At the the Bethe-Salpeter equation for an X-ray absorption spectrum (on r2SCAN's bands) level, Cs2AgGaF6 (space group Fm-3m) shows a cross-section at the first peak of the F K edge by the Bethe-Salpeter equation of 0.88 Mb.

At the the Bethe-Salpeter equation for an X-ray absorption spectrum (on r2SCAN's bands) level, B2F4 (space group P21/c) (remark: at one of F's 2 sites) shows a cross-section at the first peak of the F K edge by the Bethe-Salpeter equation of 1.18 Mb.